When Mg6MnAs2 (P-62m) (+1.5% [0001] uniaxial strain) is calculated with TPSS, the atomic volume is 20.3 A^3/atom.
We ran r2SCAN+SOC on LiGa3 (Pm-3m) and found that its calculated energy gap is 0.00 eV.
When TaPtSi (Cmcm) is calculated with GGA-PBEsol, the average DOS within approximately ±0.2 eV of the Fermi level is 0.578 states/eV per atom, the arithmetic mean of the Voigt and Reuss shear moduli is 94.96 GPa, the polycrystalline Young's modulus (Hill) is 252.1 GPa, the structural energy difference relative to the Pnma form is 175.4 meV atom⁻¹, the VRH Poisson's ratio is 0.328 and the speed of sound (longitudinal, polycrystalline) is 4.995 km/s.
When RbCoF3 (P4/mmm) is calculated with PET-OMat-S (machine-learned potential), the atomic volume is 14.6 A^3/atom.